Calculated properties

RPBE on rescaled PBEsol geometries run on Ru [#194], In impurity on the (0001) surface, unreconstructed, with the B step (close-packed, with a triangular microfacet), on the vicinal (01-19) surface with terraces 10.5 Å wide on average, between A and B steps in turn, one In per 8.1 Å of step, relative to In in place of a top-layer Ru atom in the terrace's middle (remark: not checked against measurements) finished: site energy for substitution of a step-edge Ru atom = -0.22 eV, E_site (solute replacing top-layer Ru at the step foot) = 1.50 eV, site energy as a step-attached adatom (extra Ru atom referenced to the bulk) = 0.06 eV, site energy of the solute adsorbed on the terrace, with a bulk reservoir for the extra ruthenium atom = 0.55 eV
r²SCAN (VASP) run on Ge [#227], Ni interstitial at the (111) ISF, charge 0, relative to its lowest site in the bulk (remark: not checked against measurements) finished: E_site at d = 0.0 Å from the fault center (next to 6 Ge) = -0.224 eV, E_site at d = 1.6 Å from the fault center (next to 6 Ge) = -0.167 eV, E_site at d = 1.7 Å from the fault center (next to 6 Ge) = 0.662 eV, E_site at d = 3.3 Å from the fault center (next to 6 Ge) = -0.098 eV, E_site at d = 13.1 Å from the fault center (next to 6 Ge) = 0.002 eV
HSE06 on r²SCAN geometries (VASP) run on GaP [#216], Ga-site Sc at the (111) ISF, charge 0, relative to its site in the bulk (remark: not checked against measurements) finished: segregation energy in a hexagonally stacked layer 0.4 Å from the fault centre towards the cation face = -0.105 eV, relative defect energy ΔE at a hexagonal (h) site 2.8 Å from the fault mid-plane towards the anion-polar face = -0.049 eV
r²SCAN (VASP) run on Al [Fm-3m], interstitial H at the intrinsic stacking fault on (111), relative to its lowest site in the bulk (remark: not checked against measurements) finished: E_site at d = 0.0 Å from the fault center (next to 6 Al) = 0.021 eV, E_site at d = 1.9 Å from the fault center (next to 3 Al) = -0.036 eV, E_site at d = 2.9 Å from the fault center (next to 4 Al) = -0.022 eV, E_site at d = 4.1 Å from the fault center (next to 4 Al) = -0.042 eV, E_site at d = 11.5 Å from the fault center (next to 6 Al) = 0.099 eV
PBEsol on rescaled r²SCAN geometries (VASP) run on InP [#216], C solute atom at an P lattice site, coherent TB on (111),, a rotation twin, charge -1, relative to its site in the bulk on the polar fault's lower-energy side (remark: not checked against measurements; uncertain by about 0.005 eV from the potential step across the fault) finished: segregation energy in a hexagonally stacked layer 1.3 Å from the fault centre towards the cation face = 0.023 eV, relative energy of the site in a cubic-stacked layer 2.1 Å from the fault centre towards the anion-terminated face = 0.012 eV
r²SCAN (VASP) run on C [Fd-3m], Tl on C's site at the intrinsic stacking fault on (111), charge -1, relative to its site in the bulk (remark: not checked against measurements) finished: E_site at d = 0.3 Å from the fault center (hexagonal layer) = -1.129 eV, E_site at d = 1.8 Å from the fault center (hexagonal layer) = -0.445 eV, E_site at d = 2.3 Å from the fault center (cubic layer) = -0.496 eV, E_site at d = 3.9 Å from the fault center (cubic layer) = 0.201 eV, E_site at d = 10.1 Å from the fault center (cubic layer) = 0.000 eV
PBEsol run on Pd [#225], Cd impurity on the (111) surface, unreconstructed, with the B step (close-packed, with a triangular microfacet), on the vicinal (332) surface with terraces 12.7 Å wide, one Cd per 8.2 Å of step, relative to Cd in place of a top-layer Pd atom in the terrace's middle (remark: not checked against measurements) finished: site energy for substitution of a step-edge Pd atom = -0.20 eV, E_site (solute replacing top-layer Pd at the step foot) = 0.23 eV, site energy as a step-attached adatom (extra Pd atom referenced to the bulk) = 0.11 eV, site energy of the solute adsorbed on the terrace, with a bulk reservoir for the extra palladium atom = 0.80 eV
r²SCAN (VASP) run on GaAs [F-43m], Cd on Ga's site at the antiphase boundary on (110), after sliding sideways from the ideal structure, charge -1, relative to its site in the bulk (remark: not checked against measurements; the reference site may not be converged) finished: relative energy of the site adjacent to 1 Ga and 3 As atoms at a distance of 0.9 Å from the middle of the fault = 0.278 eV, E_site at d = 3.0 Å from the fault center (next to 4 As) = -0.112 eV, E_site at d = 5.0 Å from the fault center (next to 4 As) = 0.022 eV, E_site at d = 7.0 Å from the fault center (next to 4 As) = -0.063 eV
r²SCAN (VASP) run on SiC [P63mc], interstitial Cu at the stacking fault (4,1) on (0001), 4H polytype, Zhdanov numbers counted towards the Si face, charge +1, relative to its lowest site in the bulk on the polar fault's lower-energy side (remark: not checked against measurements; uncertain by about 0.005 eV from the potential step across the fault) finished: E_site (4.1 Å from the fault midplane toward the cation face, neighbors: 3 C) = 0.440 eV, defect site energy at a distance of 8.5 Å from the central plane of the fault in the anion-face direction (coordination: 4 C) = 0.003 eV, relative energy of the site coordinated by 4 Si and 6 C atoms, 8.5 Å from the fault centre towards the cation-terminated face = 1.686 eV, relative defect energy ΔE at a site with 4 silicon and 6 carbon neighbours, 9.1 Å from the fault mid-plane on the anion-face side = 1.615 eV, defect site energy at a distance of 11.0 Å from the central plane of the fault in the anion-face direction (coordination: 3 C) = 0.322 eV
PBEsol on rescaled r²SCAN geometries (VASP) run on Si [Fd-3m], In on Si's site at the coherent twin boundary on (111), charge -1, relative to its site in the bulk (remark: not checked against measurements) finished: E_site at d = 1.2 Å from the fault center (hexagonal layer) = -0.065 eV, E_site at d = 2.0 Å from the fault center (cubic layer) = -0.028 eV
HSE06 on r²SCAN geometries (VASP) run on InAs [F-43m], Zr on In's site at the intrinsic stacking fault on (111), charge +1, relative to its site in the bulk on the polar fault's lower-energy side (remark: not checked against measurements; uncertain by about 0.005 eV from the potential step across the fault) finished: segregation energy in a hexagonally stacked layer 0.4 Å from the fault centre towards the cation face = -0.087 eV, relative defect energy ΔE at a hexagonal (h) site 3.1 Å from the fault mid-plane towards the anion-polar face = -0.048 eV
PBEsol on rescaled r²SCAN geometries (VASP) run on Al3Sc [Pm-3m], W on Sc's site at the coherent twin boundary on (111), a mirror twin, relative to its site in the bulk (remark: not checked against measurements; the reference site may not be converged) finished: E_site at d = 0.0 Å from the fault center (next to 12 Al) = 0.040 eV, E_site at d = 2.3 Å from the fault center (next to 12 Al) = -0.104 eV
PBEsol on rescaled r²SCAN geometries (VASP) run on GaSb [#216], tellurium on an antimony site at an antiphase domain boundary lying on (110), charge +1, relative to its site in the bulk (remark: not checked against measurements) finished: relative energy of the site adjacent to 3 Ga and 1 Sb atoms at a distance of 1.2 Å from the middle of the fault = 0.207 eV, E_site at d = 3.2 Å from the fault center (next to 4 Ga) = -0.022 eV
r²SCAN (VASP) run on AlSb [#216], Sb-site Se at the (111) ISF, charge +1, relative to its site in the bulk on the polar fault's lower-energy side (remark: not checked against measurements; uncertain by about 0.005 eV from the potential step across the fault) finished: relative defect energy ΔE at a hexagonal (h) site 0.5 Å from the fault mid-plane towards the anion-polar face = 0.005 eV, segregation energy in a hexagonally stacked layer 3.1 Å from the fault centre towards the cation face = 0.004 eV, relative energy of the site in a cubic-stacked layer 4.0 Å from the fault centre towards the anion-terminated face = 0.007 eV, relative energy of the site in a cubic-stacked layer 11.2 Å from the fault centre towards the anion-terminated face = 0.006 eV